Compound	System	Method	Remark	Quadrupole coupling C_Q of ¹⁷O [MHz]	Field-gradient asymmetry η
a-InGaZnO4 (cooling rate 3 K/ps)	O atom (bonded to 2 In, 1 Ga and 1 Zn; 3.35 Å from the defect) at interstitial H (charge +1; as a hydroxyl; nearest metals Ga at 2.3 Å, Ga at 2.4 Å, In at 2.6 Å, Ga at 3.0 Å and Ga at 3.0 Å)	r²SCAN	such values missed their lab check; a learned potential made the glass	2.15	0.27